Within r2SCAN+rVV10, the ligand transfer F* + SiCl3(CH3) → Cl* + SiFCl2(CH3), which hands Cl to a top Al atom (originally bonded to 2 O and 2 F) on F-terminated α-Al₂O₃(0001) (10.2 F/nm²) (lateral cell area of 1.37 nm²) (remark: the starting site has a lower form) is found to have a r(Cl-Al) at the TS, bond formed of 2.21 Å, a r(Si-F) at the TS, bond formed of 1.91 Å, an interatomic Si-Cl distance in the activated complex (bond cleaved by the reaction) of 2.53 Å, an interatomic F-Al distance in the activated complex (bond cleaved by the reaction) of 1.77 Å and a lower bound on the imaginary frequency of the transition state of 99 cm-1.